Calculated properties

* alpha-Al₂O₃, Cl-Cl pair (Cl_O–Cl_O), charge +1, spin 1/2, about C1 symmetry: DD-PBE0 on HSE06 geometries (remark: this charge is never the stable one) total spin population on the Al atoms 0.56 electrons, total spin population on the Cl atoms 0.00 electrons, total spin population on the O atoms 0.43 electrons
* AlN, Pt at the Al position (Pt_Al), charge +1, spin 1, about C3v symmetry: HSE total spin population on the Al atoms 0.10 electrons, total spin population on the N atoms 1.00 electrons, total spin population on the Pt atoms 0.90 electrons
* beta-Ga2O3 [C2/m], Al on Ga's site next to Mg on Ga's site, charge +1, spin 1, on the Ga site with 6 O at a mean 2.00 Å and the Ga site with 6 O at a mean 2.00 Å, about C1 symmetry: PBEsol on HSE06 geometries total spin population on the Al atoms -0.01 electrons, total spin population on the Ga atoms -0.02 electrons, total spin population on the Mg atoms -0.01 electrons, total spin population on the O atoms 2.03 electrons
* baddeleyite-type HfO₂, Al-Li pair (Al_Hf–Liᵢ), charge +1, spin 1/2, about C1 symmetry: r²SCAN on HSE06 geometries total spin population on the Al atoms -0.01 electrons, total spin population on the Hf atoms -0.01 electrons, total spin population on the Li atoms 0.00 electrons, total spin population on the O atoms 1.02 electrons
* h-BN, Al-Be pair (Al_B–Be_B), at the measured lattice, charge 0, spin 1/2, about C1 symmetry: r²SCAN on HSE06 geometries total spin population on the Al atoms 0.01 electrons, total spin population on the B atoms 0.01 electrons, total spin population on the Be atoms 0.00 electrons, total spin population on the N atoms 0.98 electrons
* HfZrO₄ [Pc], Al-La pair (Al_Zr–La_Hf), polar orthorhombic phase, Hf and Zr in alternate (001) planes, charge -1, spin 1/2, about C1 symmetry: DD-PBE0 on HSE06 geometries (remark: this charge is never the stable one) total spin population on the Al atoms -0.01 electrons, total spin population on the Hf atoms -0.02 electrons, total spin population on the La atoms 0.01 electrons, total spin population on the O atoms 1.02 electrons, total spin population on the Zr atoms 0.00 electrons
* monoclinic ZrO2 [P21/c], Al on Zr's site next to La on Zr's site, charge -1, spin 1/2, about C1 symmetry: r²SCAN on HSE06 geometries (remark: this charge is never the stable one) total spin population on the Al atoms 0.00 electrons, total spin population on the La atoms 0.01 electrons, total spin population on the O atoms 1.01 electrons, total spin population on the Zr atoms -0.03 electrons
* 4H-SiC [P63mc], Al on Si's site next to Cl on C's site, 4H polytype, charge +1, spin 1/2, on the hexagonal site of C and the hexagonal site of Si, about Cs symmetry: PBEsol on HSE06 geometries total spin population on the Al atoms 0.00 electrons, total spin population on the C atoms 0.29 electrons, total spin population on the Cl atoms 0.02 electrons, total spin population on the Si atoms 0.69 electrons
* hexagonal GeO₂, Al-N pair (Al_Ge–N_O), charge +1, spin 1/2, about C1 symmetry: DD-PBE0 on HSE06 geometries total spin population on the Al atoms 0.00 electrons, total spin population on the Ge atoms 0.01 electrons, total spin population on the N atoms 0.68 electrons, total spin population on the O atoms 0.31 electrons
* cubic Y2O3 [Ia-3], Al on Y's site next to interstitial H, charge 0, spin 1/2, on the Y site with 6 O at a mean 2.28 Å, about C1 symmetry: DD-PBE0 on HSE06 geometries (remark: this charge is never the stable one) total spin population on the Al atoms 0.00 electrons, total spin population on the H atoms 0.55 electrons, total spin population on the O atoms 0.43 electrons, total spin population on the Y atoms 0.02 electrons
* anatase TiO₂, Al-H pair (Al_Ti–Hᵢ), charge +1, spin 1/2, about Cs symmetry: r²SCAN on HSE06 geometries (remark: a lower, rearranged state exists) total spin population on the Al atoms -0.01 electrons, total spin population on the H atoms 0.00 electrons, total spin population on the O atoms 1.05 electrons, total spin population on the Ti atoms -0.05 electrons
* HfSiO4 [I41/amd], Al on Si's site next to N on O's site, charge +3, spin 1/2, about C1 symmetry: PBEsol on HSE06 geometries total spin population on the Al atoms 0.00 electrons, total spin population on the Hf atoms 0.04 electrons, total spin population on the N atoms 0.67 electrons, total spin population on the O atoms 0.29 electrons, total spin population on the Si atoms 0.00 electrons